Compound  Space group  System  Theory  Remark  Result
Rh2NiSn  Fm-3m  -  HSE12  -  density of states within about 0.2 eV of the Fermi level 0.754 states/eV per atom; spin polarisation near the Fermi level -84.81 %; largest spin moment on one atom 1.235 μB
tetragonal PrCuSb2  P4/nmm  -  rVV10+U  -  density of states within about 0.2 eV of the Fermi level 0.309 states/eV per atom; spin polarisation near the Fermi level -0.57 %; largest spin moment on one atom 1.996 μB
CrTiCN  P4mm  (110) surface, 10.4 Å film  DFT-PBEsol  doubtful  density of states within about 0.2 eV of the Fermi level 0.482 states/eV per atom; spin polarisation near the Fermi level -3.39 %; largest spin moment on one atom 1.980 μB
monoclinic Au6Ag5Sn(010) surface  C2/m  film 4.4 angstroms in thickness  DFT-PBEsol  doubtful  density of states within about 0.2 eV of the Fermi level 0.415 states/eV per atom
hexagonal YNbN2(11-20) surface  P63/mmc  film 6.3 angstroms in thickness  DFT (r2SCAN)  -  density of states within about 0.2 eV of the Fermi level 0.430 states/eV per atom
L12 TiCo3(311) surface  -  film 5.3 angstroms in thickness  DFT-PBEsol  -  density of states within about 0.2 eV of the Fermi level 1.298 states/eV per atom; spin polarisation near the Fermi level -59.81 %; largest spin moment on one atom 1.481 μB
orthorhombic Ba3In2Ge2  Immm  -  DFT (r2SCAN)  -  density of states within about 0.2 eV of the Fermi level 0.365 states/eV per atom
Sr4Sb2N  -  slab cut parallel to the (100) plane, around 10 Å in thickness, indices relative to the ordered structure's axes, outermost Sb exchanged for Bi  HSEsol+SOC  -  density of states within about 0.2 eV of the Fermi level 0.555 states/eV per atom
hexagonal Ni6In2SnSb(11-20) surface  P-6m2  film 6.2 angstroms in thickness  DFT (r2SCAN)  -  density of states within about 0.2 eV of the Fermi level 0.671 states/eV per atom
BaSrPdAg  F-43m  (110) surface, 16.2 Å film  DFT (LDA)  -  density of states within about 0.2 eV of the Fermi level 0.670 states/eV per atom
Ti3Ge  Cmcm  (001) surface, 9.1 Å film  DFT (LDA)  -  density of states within about 0.2 eV of the Fermi level 1.368 states/eV per atom
V4W3  I4/mmm  (101) surface, 9.1 Å film  optB88-vdW  -  density of states within about 0.2 eV of the Fermi level 1.067 states/eV per atom